ωB97M-V//ωB97X-D3(BJ) run on gas-phase dissociative electron attachment e⁻ + TeH(NEtMe) → TeH + NEtMe⁻ (remark: not checked against measurements) finished: 0 K thermochemical limit for the reaction = 1.03 eV